First-principles data

We ran PBEsol ΔSCF on r2SCAN+rVV10 geometries on a surface Ir atom (bonded to 9 Ir, and to Mo of the adsorbate; level with the adsorbate-free surface's top heavy atom) beside intact adsorbed MoCl5 on bare (111)-oriented iridium surface (coverage 0.98 per nm²) (remark: its lab check passed, but had no case like this; may be in another magnetic state) and found that its BE(Ir 4f7/2) relative to the Fermi edge with single-line experimental calibration is 60.51 eV and its Ir 4f7/2 core-level shift with respect to the substrate line is -0.30 eV.